First-principles data

Formula & Functional & Remark & d$_{TS}$(Si-I), breaking bond [Å] & Modulus of the imaginary harmonic frequency of the transition structure on a rigid slab [cm⁻¹] & Total net Bader charge of the adsorbed species in the TS geometry [e] & ZPVE correction to the forward barrier height [eV] \\
\hline
dissociation of adsorbed SiI$_{2}$N(CH$_{3}$)$_{2}$ into SiIN(CH$_{3}$)$_{2}$* and I* on Si-terminated NbSi$_{2}$(10-12) & rev-vdW-DF2 & - & 3.24 & 50 & -0.71 & -0.01 \\
MoSi$_{2}$(10-11) surface reaction SiCl$_{3}$I* → SiCl$_{3}$* + I* (hexagonal crystal structure, Si-terminated slab) & rev-vdW-DF2 & - & 2.76 & 25 & -0.29 & -0.02 \\
dissociation of adsorbed SiI$_{2}$CH$_{2}$CHCH$_{2}$ into SiICH$_{2}$CHCH$_{2}$* and I* on Si-terminated CoSi$_{2}$(111) & rev-vdW-DF2 & - & 2.81 & 20 & -0.93 & -0.02 \\
the reaction SiI* → I* + Si* on Ru/Si-terminated CsCl-type RuSi(110) & rev-vdW-DF2 & - & 2.85 & 20 & 0.16 & -0.02 \\
scission of SiClI$_{2}$* into SiClI* and I* on the (011) face of PtSi terminated by Si (axes b < a < c) & rev-vdW-DF2 & further bonds break past the saddle & 3.22 & 85 & -0.69 & -0.01 \\